Calculated properties

Within DFT-r2SCAN, a Zn atom (bonded to 4 O and 1 H; to 5 O without the defect; 1.76 Å from the defect) at interstitial H (charge -1; as H on metal; nearest metals Zn at 1.6 Å, Zn at 1.8 Å, Ga at 2.8 Å, Ga at 3.0 Å and In at 3.1 Å) in amorphous phase of InGaZnO4 (3 K/ps quench) (remark: not checked against measurements; a learned potential made the glass; usually not the lowest form at this charge; without the cell's charged background, about 0.2 eV higher per unit of positive charge; with the core hole its sign may differ) is found to have a Zn 1s BE shift (initial state only) vs. mean Zn BE of the defect-free film of 0.22 eV and a defect-induced initial-state shift in the Zn 1s binding energy of the same atom of 0.04 eV.